{"formula": "KAg3H2N2", "sg": "No. 160", "xc": "r2SCAN meta-GGA", "remark": "doubtful: it includes the strain energy of another functional's geometry", "K2HN–Ag2HN mixing energy (R3m endmembers as reference) [meV per atom]": 130.6}
{"formula": "KAgHN", "sg": "No. 160", "xc": "PBE+D4", "remark": "doubtful: it includes the strain energy of another functional's geometry", "K2HN–Ag2HN mixing energy (R3m endmembers as reference) [meV per atom]": -78.08}